First-principles data

Calculations on [Fe(C₆H₅N₃)(H₂O)₅]³⁺(aq) (octahedral, sextet, ligand bound by 1 ring N, protonated at ring N; ligand, in any protonation state: benzotriazole) with B3LYP-D4/C-PCM with no outer waters yield a r(Fe–N_ring) of 2.064 angstrom, a shortest Fe–O(water) distance of 2.038 angstrom and a greatest iron–oxygen bond length to an aqua ligand of 2.062 angstrom.
With B3LYP-D4/C-PCM with no outer waters, we obtain for the [Fe(C₃H₄N₂)(H₂O)₅]²⁺ complex in water (octahedral, quintet, ligand bound by 1 ring N, protonated at ring N; ligand, in any protonation state: imidazole) a r(Fe–N_ring) of 2.109 angstrom, a shortest Fe–O(water) distance of 2.166 angstrom and a greatest iron–oxygen bond length to an aqua ligand of 2.190 angstrom.
Calculations on the [Fe(C₃H₄N₂)(OH)(H₂O)₄]²⁺ complex in water (octahedral, sextet, ligand bound by 1 ring N, protonated at ring N; ligand, in any protonation state: imidazole) with B3LYP-D4/C-PCM with no outer waters yield a r(Fe–N_ring) of 2.065 angstrom, a bond distance between iron and the hydroxyl oxygen of 1.834 angstrom, a shortest Fe–O(water) distance of 2.103 angstrom and a greatest iron–oxygen bond length to an aqua ligand of 2.167 angstrom.